Calculated properties

## Mo13Nb3 (Amm2), rhenium incorporated on the molybdenum sublattice (Re_Mo) (site 6 of 7), 1 in 26
OFR2 results
N(E) within ~0.4 eV of E_F: 0.560 states/eV per atom